ordered Na$_{0.75}$Li$_{0.25}$NbO$_3$ [C2] (biaxially strained by -0.75% in the (001) plane) was studied in DFT (r2SCAN), where its longest O–X distance (X = first-shell neighbor) equals 2.284 Å and its lattice strain perpendicular to the (001) planes equals 0.245 %. Ge$_4$N$_4$OS [Cm] (uniaxial [010] strain of -2%) was studied in DFT-LDA, where its longest O–X distance (X = first-shell neighbor) equals 1.751 Å and its average lateral strain equals 0.395 %. ordered Sn$_{0.25}$Ge$_{0.75}$O$_2$ [Immm] (uniaxial [010] strain of +2.4%) was studied in DFT (PBEsol), where its longest O–X distance (X = first-shell neighbor) equals 2.040 Å and its average lateral strain equals -0.282 %. ScAlO$_3$ [C2/m] (biaxially strained by +0.75% in the (001) plane) was studied in DFT-LDA, where its longest O–X distance (X = first-shell neighbor) equals 2.292 Å and its lattice strain perpendicular to the (001) planes equals -0.545 %. IrMoO5 [Amm2] was studied in DFT (PBE), where its longest O–X distance (X = first-shell neighbor) equals 2.080 Å. Within DFT (PBEsol), ZnSiO3 [Ibam] (+1.5% biaxial strain in the (001) plane) is found to have a longest O–X distance (X = first-shell neighbor) of 1.641 Å and a lattice strain perpendicular to the (001) planes of -1.195 %. RhIr$_3$O$_8$ [Cmmm] (biaxially strained by +1% in the (001) plane) was studied in DFT-LDA, where its longest O–X distance (X = first-shell neighbor) equals 1.985 Å and its lattice strain perpendicular to the (001) planes equals -0.671 %. Mg$_2$ZnO$_3$ [Pmmm] (at 6 GPa) was studied in DFT (PBEsol), where its longest O–X distance (X = first-shell neighbor) equals 2.112 Å and its volumetric strain equals -3.250 %. Ba$_2$ScTaO$_6$ [Amm2] (uniaxial [010] strain of +0.5%) was studied in DFT (PBE), where its longest O–X distance (X = first-shell neighbor) equals 2.218 Å and its average lateral strain equals -0.098 %. Within DFT (r2SCAN), SiO$_2$ [C222$_1$] (uniaxial [001] strain of +2%) is found to have a longest O–X distance (X = first-shell neighbor) of 1.613 Å and an average lateral strain of 0.071 %. Within DFT (PBEsol), MgCoGeO4 [Imma] (+1% biaxial strain in the (010) plane) is found to have a longest O–X distance (X = first-shell neighbor) of 2.099 Å and a lattice strain perpendicular to the (010) planes of -0.882 %. ordered Ba$_{0.5}$Ca$_{0.5}$ZrO$_3$ [Imm2] was studied in DFT (PBE), where its longest O–X distance (X = first-shell neighbor) equals 2.145 Å. Within DFT (PBEsol), MgCoO2 [Pmc21] (-0.75% biaxial strain in the (001) plane) is found to have a longest O–X distance (X = first-shell neighbor) of 1.982 Å and a lattice strain perpendicular to the (001) planes of 0.864 %. ordered Sn$_{0.5}$Ge$_{0.5}$O$_2$ [Pmn2$_1$] (biaxially strained by -1% in the (010) plane) was studied in DFT (PBE), where its longest O–X distance (X = first-shell neighbor) equals 2.109 Å. gamma-Li$_3$VO$_4$ (uniaxial [001] strain of -3%) was studied in DFT (r2SCAN), where its longest O–X distance (X = first-shell neighbor) equals 1.930 Å and its average lateral strain equals 0.767 %. Within DFT (PBE), LiV$_2$O$_4$ [P2$_1$/m] (uniaxial [001] strain of -4.5%) is found to have a longest O–X distance (X = first-shell neighbor) of 2.110 Å.